Cl1 Hg8 I3 N4 (P-3m1) by DFT-PBEsol (remark: doubtful: the cell and its end members may not have kept one structure) => energy relative to the composition-weighted average of Hg2NCl and Hg2NI in their P63/mmc forms 0.939 meV per atom
Hg8N4ICl3 (P-3m1) by SOGGA (remark: doubtful: the cell and its end members may not have kept one structure) => energy relative to the composition-weighted average of Hg2NCl and Hg2NI in their P63/mmc forms 4.774 meV per atom
Cl1 Hg4 I1 N2 (P63/mmc) by DFT-r2SCAN => energy relative to the composition-weighted average of Hg2NCl and Hg2NI in their P63/mmc forms -3.078 meV per atom